Q: What does DFT-r2SCAN give for an AuCMn<sub>2</sub>(11-20) slab in R-3m (film thickness 5.8 Å)?
A: The N(E) within ~0.2 eV of E<sub>F</sub> is 0.542 states/eV per atom, the near-E<sub>F</sub> spin polarization is -20.80 % and the maximum local spin moment is 3.367 μB.

Q: What does DFT-r2SCAN give for F<sub>6</sub>HgLiRb<sub>2</sub> in Fm-3m?
A: The N(E) within ~0.4 eV of E<sub>F</sub> is 0.460 states/eV per atom.

Task: estimate the DFT (LDA) result for Hf substituting for Mo (next to 4 Mo and 12 Ru) in Ti3Mo3Ru7 in R3m (1 in 12) (remark: doubtful: it includes the strain energy of another functional's geometry).
Answer: substitution energy -1.91 eV

Q: What does DFT-PBEsol give for a Va<sub>Zn</sub><sup>0</sup> center (site 4 of 4) in CuHf<sub>3</sub>Zn<sub>8</sub> in Cm (36 atoms/cell) (remark: doubtful: it relaxed to a cell whose proportions differ from the given one's by over 8%)?
A: The N(E) within ~0.4 eV of E<sub>F</sub> is 0.601 states/eV per atom.

Q: What does r2SCAN+D3(BJ) give for a free-standing 2D crystal of BrCl<sub>2</sub>Tl in Cm (2-layer) (remark: doubtful)?
A: The IP is 7.54 eV.

Q: What does optB88-vdW give for IrNi<sub>2</sub>Pd<sub>3</sub> in Amm2?
A: The calculated energy gap is 0.00 eV.

Task: estimate the r2SCAN+D3(BJ) result for B<sub>2</sub>BaBiO<sub>7</sub>Sb in R3.
Answer: effective mass of electrons 0.62 m0

Q: What does r2SCAN+D3(BJ) give for baryte (BaO<sub>4</sub>S)?
A: The calculated largest energy gap near the Fermi level is 7.105 eV and the calculated gap between the highest occupied and lowest unoccupied levels is 7.105 eV.

Q: What does DFT-r2SCAN give for an Al<sub>3</sub>IrRu<sub>2</sub>Sc<sub>3</sub>(10-10) slab in P-62m (film thickness 11.7 Å)?
A: The N(E) within ~0.2 eV of E<sub>F</sub> is 0.413 states/eV per atom.

Task: estimate the DFT-r2SCAN result for the (110) surface of β-RbCrCl3 in C2/m (12.0 Å film) (remark: not the ground state).
Answer: surface energy σ 0.10 J/m^2

Q: What does BLYP give for a Pb<sub>Ga</sub> center in Ga<sub>2</sub>Hf<sub>6</sub>Ru in P-62m (1 out of 6) (remark: doubtful: it includes the strain energy of another functional's geometry)?
A: The substitution energy is 0.94 eV.

Q: What does DFT-PBEsol give for an Ag<sub>3</sub>InMg<sub>2</sub>(010) slab in Cmmm (film thickness 6.9 Å)?
A: The N(E) within ~0.2 eV of E<sub>F</sub> is 0.354 states/eV per atom.

Task: estimate the DFT-r2SCAN result for Hf<sub>6</sub>In<sub>2</sub>Pd in P-62m.
Answer: N(E) within ~0.4 eV of E<sub>F</sub> 0.850 states/eV per atom

Q: What does DFT-PBEsol give for Ac<sub>4</sub>Mg<sub>2</sub>NNi<sub>2</sub>O<sub>11</sub> in P4/mmm (intermediate pair) (remark: doubtful: the reference from which the result counts may be unsound)?
A: The pair interaction energy E<sub>int</sub> (negative values indicate attraction) is 0.061 eV.

Q: What does DFT-PBEsol give for an Ag<sub>Hg</sub> center (site 1 of 2) in As<sub>4</sub>GeHg<sub>2</sub>Si in I-4 (1 out of 8)?
A: The calculated gap between the highest occupied and lowest unoccupied levels is 0.000 eV.

Task: estimate the HSE12 result for a MgPd<sub>2</sub>Pt<sub>5</sub>(100) slab in I4/mmm (film thickness 7.8 Å).
Answer: calculated energy gap 0.00 eV

Q: What does DFT-HSE06 give for the (110) surface of Nb5Se4 in I4/m (7.0 Å film) (remark: doubtful: it includes the strain energy of another functional's geometry)?
A: The surface energy σ is 0.75 J/m^2.

Task: estimate the DFT (LDA) result for a Va<sub>Se</sub><sup>0</sup> center (site 2 of 4) in Pb<sub>6</sub>SSe<sub>4</sub>Te in P1 (36-atom supercell, referenced to the pure elements) (remark: doubtful: it includes the strain energy of another functional's geometry).
Answer: formation enthalpy 2.42 eV

Task: estimate the PET-MAD-S 1.6 (machine-learned potential) result for a Va<sub>Sr</sub><sup>0</sup> center in AlGa<sub>3</sub>Pd<sub>4</sub>Sr<sub>2</sub> in P-4m2 (40-atom supercell, referenced to the pure elements).
Answer: formation enthalpy 3.50 eV

Task: estimate the HSE12s result for FePt4 in I4/m.
Answer: N(E) within ~0.2 eV of E<sub>F</sub> 0.539 states/eV per atom, near-E<sub>F</sub> spin polarization -46.98 % and maximum local spin moment 3.934 μB

Task: estimate the DFT-r2SCAN result for AlGa<sub>3</sub>Pd<sub>2</sub>Pt<sub>2</sub>Zr<sub>4</sub> in Imm2.
Answer: formation enthalpy -0.89 eV atom⁻¹

Task: estimate the DFT-r2SCAN result for a neutral Sr interstitial in Sr3ScIn12 in P4/mmm (32-atom cell, from the pure elements).
Answer: formation enthalpy 0.42 eV

Task: estimate the GAM result for AuMnO<sub>3</sub> in P2<sub>1</sub>/m (remark: not the ground state).
Answer: maximum local spin moment 3.765 μB

Task: estimate the r2SCAN+rVV10 result for an Au<sub>Hg</sub> center (next to 1 Se and 3 Te) in Cd<sub>4</sub>Hg<sub>2</sub>Se<sub>3</sub>Te<sub>3</sub> in P3m1 (1 out of 6) (remark: doubtful: the moment doesn't fit the electron count, so bands are partly filled on this k-mesh).
Answer: total magnetization of the cell 0.556 μB and maximum local spin moment 0.078 μB